DFT results

intermediate species in the vapor-phase ligand exchange of MoOF4 with Al(C2H5)3 producing MoO(C2H5)F3 and Al(C2H5)2F, spin singlet, original and newly formed bonds coexisting by ωB97X-V -> Hirshfeld fragment charge (first reactant) 0.04 e